DFT results

CuSr2P2O8 (space group C2/m, monoclinic), (001)-oriented surface, d_slab = 18.8 Å by optB88-vdW (remark: not the ground state) => maximum site-projected spin moment 0.572 μB
OsTl2PbO6 (space group R-3, rhombohedral), substitutional Zr impurity at the Tl site (Zr_{Tl}), 1-in-6 replacement by WC (remark: doubtful: it includes the strain energy of another functional's geometry) => substitution energy -6.67 eV
AlAuTa2 (space group I4/mmm, tetragonal), (100)-oriented surface, d_slab = 5.8 Å by vdW-DF3-opt1 => work function 4.32 eV
ReMoS4 (space group Cm, monoclinic), two-dimensional structure, 1L nanosheet by r2SCAN+D3(BJ) => ionization potential 4.89 eV
Y2ScAlO6 (space group R-3), (11-20) surface, 5.5 Å film by HSE => ionization potential 7.01 eV
AlSc3N4 (space group Pmmn, orthorhombic), (001)-oriented surface, d_slab = 12.3 Å by HSE03 => E_vac − E_CBM 2.27 eV
AlAu2Hf (space group Fm-3m, cubic), substitutional Zn impurity at the Au site (Zn_{Au}), 1-in-16 replacement by r2SCAN+SOC => density of states N(E) averaged over approximately EF ± 0.4 eV 0.292 states/eV per atom
AlIn3P3As (space group Pmm2, orthorhombic), neutral Al vacancy (V_{Al}), 32-atom simulation cell, with respect to the elemental phases by r²SCAN => defect formation energy 5.28 eV